DFT results

## (11-20) Cs1 H2 Rb1 surface (R-3m), 8.6 Å film
DFT-PBEsol results
surface energy: 0.2 J/m2